r2SCAN+rVV10 gives amorphous Si69Ge31 oxide (remark: a learned potential made the glass) a harmonic heat capacity at 500 K of 0.811 J/(g K) and a harmonic heat capacity at 600 K of 0.861 J/(g K).

r2SCAN+rVV10 predicts that non-crystalline Si$_{0.62}$Al$_{0.18}$P$_{0.13}$Mg$_{0.07}$O$_{1.9}$ (remark: a learned potential made the glass) has a dens. of 2.34 g cm⁻³.